Calculated properties

compound	symmetry	case	theory	remark	result
orthorhombic Pt3Mn2Ti	Cmmm	(010)-oriented surface, 5.9 Å film	PBEsol	not the ground state	mean distance to the nearest neighbour 2.655 Å; distance between the film's outermost nuclei 4.371 Å; shortest distance between two atoms 2.625 Å
Hf4S4Te3Se	-	two-dimensional crystal	r2SCAN	-	mean distance to the nearest neighbour 2.629 Å; height between the outermost atoms 3.679 Å; lattice constant a 7.591 Å; lattice constant b 13.07 Å; mean distance from Te to its 3 nearest neighbours 2.899 Å; mean distance from Se to its 3 nearest neighbours 2.683 Å
orthorhombic MoHfN2	Pnma	(100)-oriented surface, 5.4 Å film	r2SCAN	-	mean distance to the nearest neighbour 1.985 Å; distance between the film's outermost nuclei 4.672 Å; shortest distance between two atoms 1.825 Å
tetragonal Pd4ScAs2	P4_2/mnm	(001)-oriented surface, 8.0 Å film	r2SCAN	-	mean distance to the nearest neighbour 2.515 Å; distance between the film's outermost nuclei 6.241 Å; shortest distance between two atoms 2.448 Å
tetragonal Al2BP2As	I-4m2	(100)-oriented surface, 5.5 Å film	r2SCAN	-	mean distance to the nearest neighbour 2.197 Å; distance between the film's outermost nuclei 4.467 Å; shortest distance between two atoms 1.943 Å
hexagonal AuTi4C2As	P-6m2	(11-20)-oriented surface, 7.7 Å film	r2SCAN	-	mean distance to the nearest neighbour 2.215 Å; distance between the film's outermost nuclei 7.042 Å; shortest distance between two atoms 2.015 Å
tetragonal InPt8	I4/mmm	(100)-oriented surface, 4.2 Å film	r2SCAN	-	mean distance to the nearest neighbour 2.665 Å; distance between the film's outermost nuclei 2.646 Å; shortest distance between two atoms 2.633 Å
MgAs2	-	slab cut parallel to the (001) plane, about 8 Å thick, with Bi for the outermost As	PBEsol	-	mean distance to the nearest neighbour 2.511 Å; height between the outermost atoms 7.285 Å; distance from a replaced site to the nearest atom of the rest of the film 2.687 Å
Cu8Au2Ge	-	slab cut parallel to the (100) plane, about 13 Å thick (on the ordered crystal's own axes), with Hg for the outermost Au	PBEsol	-	mean distance to the nearest neighbour 2.512 Å; height between the outermost atoms 10.98 Å; distance from a replaced site to the nearest atom of the rest of the film 2.611 Å
PtTe5	-	(100) film, about 10 Å thick, with S for the outermost Te	PBEsol	-	mean distance to the nearest neighbour 2.530 Å; height between the outermost atoms 7.117 Å; distance from a replaced site to the nearest atom of the rest of the film 2.360 Å
Pd2Ti	-	slab cut parallel to the (001) plane, about 9 Å thick, with Au for the outermost Pd	PBEsol	-	mean distance to the nearest neighbour 2.669 Å; height between the outermost atoms 7.230 Å; distance from a replaced site to the nearest atom of the rest of the film 2.749 Å
WTa3	-	slab cut parallel to the (110) plane, about 9 Å thick, with V for the outermost W	PBEsol	-	mean distance to the nearest neighbour 2.678 Å; height between the outermost atoms 6.770 Å; distance from a replaced site to the nearest atom of the rest of the film 2.618 Å